Calculated properties

crystal  space group  method  K<sub>0</sub> [GPa]  measured
beta-dimolybdenum nitride  -  PBEsol  322  Mo2N (phase not stated): bulk modulus = 301 GPa
Hf<sub>7</sub>AsO<sub>16</sub>  #1  r2SCAN  201  -
AcNiC<sub>2</sub>  #38  PBEsol  136  -
Pb<sub>5</sub>Ti<sub>4</sub>O<sub>13</sub>  #59  r2SCAN+rVV10  71  -
Li<sub>2</sub>Ta<sub>3</sub>N<sub>4</sub>  #194  r2SCAN  205  -
PdPtB  #19  r2SCAN  207  -
D022 NbNi<sub>3</sub>  -  r2SCAN  230  -
La<sub>2</sub>BC  #12  r2SCAN  36  -
GdRhTiO<sub>5</sub>  #55  r2SCAN+U  176  -
K<sub>3</sub>MoO<sub>5</sub>  #156  r2SCAN+U  30  -
KCa<sub>8</sub>Cu<sub>7</sub>F<sub>32</sub>  #65  r2SCAN+U  63  -
Na<sub>3</sub>Mg<sub>2</sub>Nb<sub>9</sub>Ru<sub>2</sub>  #123  r2SCAN  53  -
Mg<sub>2</sub>Al<sub>2</sub>Te<sub>2</sub>SeS<sub>2</sub>  #164  r2SCAN+rVV10  36  -
Gd<sub>2</sub>IrO<sub>6</sub>  #19  r2SCAN  139  -
RbScF<sub>4</sub>  #36  r2SCAN  30  -
CsScHf<sub>3</sub>N<sub>5</sub>  #10  r2SCAN+rVV10  169  -
TaSeS2  P21/m  r2SCAN+D4  54  -
Ti3Te2O12  P321  r2SCAN  93  -
ordered BTe<sub>0.5</sub>Se<sub>0.5</sub>  #160  r2SCAN  34  -
WNi<sub>12</sub>Ge<sub>3</sub>  #229  PBEsol  228  -
ScZrRe<sub>3</sub>Al  #186  PBEsol  212  -
Bi<sub>2</sub>SF<sub>4</sub>  #164  r2SCAN+rVV10  36  -
Zr<sub>3</sub>TaC<sub>4</sub>  #65  r2SCAN  257  -
CaGeO3  I41/a  r2SCAN  129  bulk modulus = 124 GPa (garnet)